{"formula": "monoclinic CdHg2SeTe2", "sg": "#5", "case": "Ag dopant on a Hg site (next to 2 Se and 2 Te), 1 in 10", "xc": "PBEsol", "remark": "doubtful", "net magnetic moment of the simulation cell (spin only) [Bohr magnetons]": 0.258, "largest atomic spin magnetic moment [Bohr magnetons]": 0.021}
{"formula": "wolframite-type magnesium molybdate", "case": "Pb dopant on a Mo site, 1 in 4", "xc": "MS0", "net magnetic moment of the simulation cell (spin only) [Bohr magnetons]": 2, "largest atomic spin magnetic moment [Bohr magnetons]": 0.683}
{"formula": "monoclinic Ga7As3Sb4", "sg": "#8", "case": "neutral antisite Sb on the Ga sublattice (site 4 of 7), 42-atom cell", "xc": "PBEsol", "remark": "doubtful", "net magnetic moment of the simulation cell (spin only) [Bohr magnetons]": 0.250, "largest atomic spin magnetic moment [Bohr magnetons]": 0.039}
{"formula": "Yb2RuH6", "sg": "Fm-3m", "case": "neutral Yb vacancy, 36-atom cell", "xc": "PBEsol+SOC", "remark": "4f levels left out; 4f moments left out", "net magnetic moment of the simulation cell (spin only) [Bohr magnetons]": 1.971, "largest atomic spin magnetic moment [Bohr magnetons]": 0.391, "highest atom-resolved orbital moment mL in absolute value [Bohr magnetons]": 0.061}
{"formula": "rhombohedral cadmium selenide", "sg": "#160", "case": "neutral Cd vacancy (site 3 of 3), 24-atom cell", "xc": "BLYP+D3(BJ)", "remark": "doubtful: the moment doesn't fit the electron count, so bands are partly filled on this k-mesh", "net magnetic moment of the simulation cell (spin only) [Bohr magnetons]": 0.873, "largest atomic spin magnetic moment [Bohr magnetons]": 0.182}
{"formula": "tetragonal Ba2HFBr2", "sg": "#115", "case": "Se dopant on a Br site, 1 in 8", "xc": "HLE17", "net magnetic moment of the simulation cell (spin only) [Bohr magnetons]": 1, "largest atomic spin magnetic moment [Bohr magnetons]": 0.533}
{"formula": "Al6NP4As", "sg": "Pm", "case": "neutral Al vacancy (site 4 of 6), 48-atom cell", "xc": "PBEsol+D3(BJ)", "remark": "doubtful: the moment doesn't fit the electron count, so bands are partly filled on this k-mesh", "net magnetic moment of the simulation cell (spin only) [Bohr magnetons]": 1.216, "largest atomic spin magnetic moment [Bohr magnetons]": 0.171}
{"formula": "hexagonal YGaO3", "sg": "#185", "case": "Hg dopant on a Ga site, 1 in 6", "xc": "r2SCAN", "net magnetic moment of the simulation cell (spin only) [Bohr magnetons]": 1, "largest atomic spin magnetic moment [Bohr magnetons]": 0.188}
{"formula": "β′-molybdenum trioxide", "case": "Ni dopant on a Mo site (site 1 of 2), 1 in 8", "xc": "r2SCAN", "net magnetic moment of the simulation cell (spin only) [Bohr magnetons]": 2, "largest atomic spin magnetic moment [Bohr magnetons]": 0.852}
{"formula": "HgZn2Se2Te", "sg": "P3m1", "case": "Fe substituting for Zn (next to 4 Se), 1 in 8", "xc": "PBEsol", "remark": "doubtful: the moment doesn't fit the electron count, so bands are partly filled on this k-mesh", "net magnetic moment of the simulation cell (spin only) [Bohr magnetons]": 4.111, "largest atomic spin magnetic moment [Bohr magnetons]": 3.233}
{"formula": "B2 cobalt monosilicide", "case": "Pd dopant on a Co site, 1 in 16", "xc": "N12", "remark": "doubtful", "net magnetic moment of the simulation cell (spin only) [Bohr magnetons]": 6.445}
{"formula": "rhombohedral Ba8V7O22", "sg": "#166", "case": "Ti dopant on a vanadium site (site 4 of 4), 1 in 7", "xc": "HSE06", "net magnetic moment of the simulation cell (spin only) [Bohr magnetons]": 6, "largest atomic spin magnetic moment [Bohr magnetons]": 1.975}
{"formula": "CaMn2NAs", "sg": "Cmcm", "case": "neutral Ca vacancy, 30-atom cell", "xc": "PBEsol", "net magnetic moment of the simulation cell (spin only) [Bohr magnetons]": 0.000, "largest atomic spin magnetic moment [Bohr magnetons]": 1.861}
{"formula": "monoclinic In3Al3P5Sb", "sg": "#8", "case": "neutral P vacancy (site 4 of 5), 36-atom cell", "xc": "PBEsol", "remark": "doubtful", "net magnetic moment of the simulation cell (spin only) [Bohr magnetons]": 0.204, "largest atomic spin magnetic moment [Bohr magnetons]": 0.019}
{"formula": "Al2O3", "sg": "Pbcn", "case": "Mo substituting for Al, 12.5% Mo", "xc": "PBEsol+SOC", "net magnetic moment of the simulation cell (spin only) [Bohr magnetons]": 2.994, "highest atom-resolved orbital moment mL in absolute value [Bohr magnetons]": 0.061}
{"formula": "monoclinic ordered Rb0.5K1.5CuAs", "sg": "#6", "case": "neutral Rb vacancy, 32-atom cell", "xc": "r²SCAN+D4", "remark": "doubtful: the moment doesn't fit the electron count, so bands are partly filled on this k-mesh", "net magnetic moment of the simulation cell (spin only) [Bohr magnetons]": 0.500, "largest atomic spin magnetic moment [Bohr magnetons]": 0.055}
{"formula": "monoclinic titanium trisulfide", "sg": "#11", "case": "Bi dopant on a S site (site 2 of 3), 1 in 24", "xc": "LDA", "remark": "doubtful", "net magnetic moment of the simulation cell (spin only) [Bohr magnetons]": 0.386, "largest atomic spin magnetic moment [Bohr magnetons]": 0.052}
{"formula": "tetragonal lithium tetraborate", "sg": "#110", "case": "F dopant on an O site (site 3 of 4), 1 in 28", "xc": "r²SCAN+rVV10", "net magnetic moment of the simulation cell (spin only) [Bohr magnetons]": 1, "largest atomic spin magnetic moment [Bohr magnetons]": 0.146}
{"formula": "cubic KSrRhH6", "sg": "#216", "case": "neutral Rh vacancy, 36-atom cell", "xc": "MS2", "remark": "doubtful", "net magnetic moment of the simulation cell (spin only) [Bohr magnetons]": 0.405, "largest atomic spin magnetic moment [Bohr magnetons]": 0.054}
{"formula": "M-type GdTaO4", "sg": "C2/c", "case": "La substituting for Ta, 1 in 4", "xc": "PBEsol", "net magnetic moment of the simulation cell (spin only) [Bohr magnetons]": 26, "largest atomic spin magnetic moment [Bohr magnetons]": 6.851}
{"formula": "trigonal Al2BP2As", "sg": "#156", "case": "neutral B vacancy, 54-atom cell", "xc": "r²SCAN+D3(BJ)-ATM", "net magnetic moment of the simulation cell (spin only) [Bohr magnetons]": 1, "largest atomic spin magnetic moment [Bohr magnetons]": 0.094}
{"formula": "double perovskite strontium aluminum tantalate", "sg": "#225", "case": "vanadium dopant on an Al site, 1 in 4", "xc": "AM05", "net magnetic moment of the simulation cell (spin only) [Bohr magnetons]": 1.999, "largest atomic spin magnetic moment [Bohr magnetons]": 1.550}
{"formula": "cubic Mn6FeGaN2", "sg": "#225", "case": "O dopant on a N site, 1 in 8", "xc": "HSE06", "net magnetic moment of the simulation cell (spin only) [Bohr magnetons]": 99.23, "largest atomic spin magnetic moment [Bohr magnetons]": 3.520}
{"formula": "trigonal ordered Sn0.1875Ge0.6875Si0.125", "sg": "#156", "case": "neutral Sn vacancy (site 2 of 3), 48-atom cell", "xc": "MS-PBEl", "remark": "doubtful: the moment doesn't fit the electron count, so bands are partly filled on this k-mesh", "net magnetic moment of the simulation cell (spin only) [Bohr magnetons]": 0.889, "largest atomic spin magnetic moment [Bohr magnetons]": 0.176}
{"formula": "tetragonal magnesium acetylide", "sg": "#136", "case": "Fe dopant on a Mg site, 1 in 16", "xc": "LDA", "net magnetic moment of the simulation cell (spin only) [Bohr magnetons]": 2, "largest atomic spin magnetic moment [Bohr magnetons]": 1.984}
{"formula": "zinc-blende MgSe", "sg": "F-43m", "case": "Rh substituting for Mg, 6.25% Rh", "xc": "LDA", "net magnetic moment of the simulation cell (spin only) [Bohr magnetons]": 3, "largest atomic spin magnetic moment [Bohr magnetons]": 1.674}
{"formula": "NiZrF6", "sg": "R-3", "case": "neutral Zr vacancy, 32-atom cell", "xc": "HLE16", "remark": "doubtful", "net magnetic moment of the simulation cell (spin only) [Bohr magnetons]": 12, "largest atomic spin magnetic moment [Bohr magnetons]": 1.898}
{"formula": "Ruddlesden–Popper Sr3Ti2O7", "sg": "#139", "case": "Ir dopant on a Sr site (9-fold site), 1 in 12", "xc": "BLYP", "net magnetic moment of the simulation cell (spin only) [Bohr magnetons]": 1, "largest atomic spin magnetic moment [Bohr magnetons]": 0.653}
{"formula": "tetragonal hafnium oxide", "case": "W dopant on a Hf site, 1 in 16", "xc": "r²SCAN+D3(BJ)-ATM", "net magnetic moment of the simulation cell (spin only) [Bohr magnetons]": 2, "largest atomic spin magnetic moment [Bohr magnetons]": 1.119}
{"formula": "orthorhombic ScNiAlO4", "sg": "#74", "case": "neutral O vacancy (2-fold site), 28-atom cell", "xc": "r²SCAN+rVV10", "remark": "not the ground state", "net magnetic moment of the simulation cell (spin only) [Bohr magnetons]": 8, "largest atomic spin magnetic moment [Bohr magnetons]": 1.667}
{"formula": "tetragonal Ba2F2BrI", "sg": "#99", "case": "neutral native F interstitial, 24-atom cell", "xc": "r²SCAN+D3(BJ)-ATM", "remark": "doubtful", "net magnetic moment of the simulation cell (spin only) [Bohr magnetons]": 0.333, "largest atomic spin magnetic moment [Bohr magnetons]": 0.104}
{"formula": "rhombohedral ordered Mg0.5Zn0.5Se0.5Te0.5", "sg": "#160", "case": "Bi dopant on a Se site, 1 in 16", "xc": "PBEsol", "net magnetic moment of the simulation cell (spin only) [Bohr magnetons]": 1, "largest atomic spin magnetic moment [Bohr magnetons]": 0.232}